First-principles data

Formula  Space group  Theory  Remark  Mg₂CdPCl₃–Mg₂CdPI₃ mixing energy (P4/mmm endmembers as reference) [meV/atom]
Cd₂Mg₄P₂I₅Cl  I4/mmm  PET-OMat-S (machine-learned potential)  doubtful: the cell and its end members may not have kept one structure  23.49